formula  theory  remark  rate per path of descending the step by exchange (25 °C) [s⁻¹]  rate per path of descending the step by exchange (100 °C) [s⁻¹]  rate per path of descending the step by exchange (250 °C) [s⁻¹]  rate per path of descending the step by exchange (400 °C) [s⁻¹]
adsorbed Mn monomer at a type-B step (triangular microfacet) on Pd(111)  transition-state theory on PBEsol  the same calculation in r2SCAN+rVV10 missed its lab check on barriers; the prefactor is assumed, and may be tenfold off  3e+08  1.8e+09  1.4e+10  4.4e+10